First-principles data

We ran r2SCAN+rVV10 on HgGaSCl [No. 156] and found that its conduction-band effective mass parallel to the ab plane is 0.23 mₑ and its me*[001] is 0.35 mₑ.
We ran r2SCAN+rVV10 on Mg2SBr2 [P-3m1] and found that its conduction-band effective mass parallel to the ab plane is 0.37 mₑ and its me*[001] is 1.0 mₑ.
When MnPaTiO6 [C2/c] is calculated with r2SCAN+U, the electron effective mass at 2° from [101] is 2.0 mₑ, the electron effective mass along [010] is 2.3 mₑ and the electron effective mass at 26° from [101̄] is 20 mₑ.
When Ba₆O₅Se [No. 12] is calculated with DFT (r2SCAN), the conduction-band effective mass along the [101] axis is 0.44 mₑ, the electron effective mass along [010] is 0.46 mₑ and the electron effective mass at 2° from [101̄] is 0.91 mₑ.
When the rubidium thallium calcium bromide RbTlCaBr₆ [No. 163] is calculated with r2SCAN+rVV10, the conduction-band effective mass parallel to the ab plane is 1.1 mₑ and the me*[001] is 2.3 mₑ.
When AgHg2AlS4 [I-42m] is calculated with DFT (r2SCAN), the conduction-band effective mass parallel to the ab plane is 0.15 mₑ and the me*[001] is 0.15 mₑ.
When C₁₄H₈N₂O₄ [No. 7] is calculated with r2SCAN+rVV10, the electron effective mass along [010] is 5.6 mₑ and the me*[001] is 12 mₑ.
We ran DFT (r2SCAN) on CsOsC₃O₃Cl₃ [No. 14] and found that its me* at 2° from c is 8.7 mₑ, its me* (2° from a*) is 20 mₑ and its electron effective mass along [010] is 22 mₑ.
We ran r2SCAN+U+rVV10 on C2H8N2O7V2Zn2 [P21] and found that its electron effective mass at 4° from the a axis is 15 mₑ and its electron effective mass along [010] is 24 mₑ.
When Sn₂Se₃S [No. 31] is calculated with r2SCAN+rVV10, the electron effective mass along [100] is 0.32 mₑ, the electron effective mass along [010] is 0.32 mₑ and the me*[001] is 0.43 mₑ.
We ran r2SCAN+U on CrPaGe2O8 [I-4m2] and found that its conduction-band effective mass parallel to the ab plane is 2.5 mₑ.
When the cesium thallium cadmium chloride Cs₃Tl₃CdCl₈ [No. 166] is calculated with r2SCAN+rVV10, the conduction-band effective mass parallel to the ab plane is 0.67 mₑ and the me*[001] is 1.0 mₑ.
We ran r2SCAN+rVV10 on the calcium tin selenide Ca₂SnSe₃ [No. 71] and found that its electron effective mass along [010] is 0.063 mₑ, its electron effective mass along [100] is 1.2 mₑ and its me*[001] is 1.9 mₑ.
We ran r2SCAN+rVV10 on the strontium gallium antimonide Sr₃Ga₂Sb₄ [No. 15] and found that its electron effective mass along [010] is 0.26 mₑ, its me* at 2° from c is 0.49 mₑ and its me* (2° from a*) is 0.65 mₑ.
When CsBrO4 [I41/amd] is calculated with DFT (r2SCAN), the conduction-band effective mass parallel to the ab plane is 0.76 mₑ and the me*[001] is 0.66 mₑ.
We ran r2SCAN+U+rVV10 on the thallium lanthanum manganese bromide Tl₂LaMnBr₈ [No. 2] and found that its electron effective mass at 19° from [11̄0] is 1.1 mₑ, its electron m* at 19° relative to the a–b plane normal is 1.7 mₑ and its electron effective mass at 4° from [110] is 5.3 mₑ.